According to HSE06, Cs4PtCN2 (C2/m) has a calculated minimum vertical gap between the valence and conduction bands of 2.52 eV.